{"formula": "a-InGaZnO4 (cooling rate 3 K/ps)", "case": "O atom (bonded to 2 In and 2 Zn; 2.86 Å from the defect) at an O vacancy holding one H (charge -1; as H on metal; the missing O was bonded to 2 In, 1 Ga and 1 Zn; nearest metals In at 1.3 Å, In at 2.1 Å, Ga at 2.3 Å, Zn at 2.7 Å and Ga at 3.4 Å)", "xc": "HSE06 on r2SCAN geometries", "remark": "such values missed their lab check; a learned potential made the glass; metals trap two of the electrons, and in HSE06 such forms are almost never as stable as charge +1", "quadrupole coupling C_Q of ¹⁷O [MHz]": 3.31}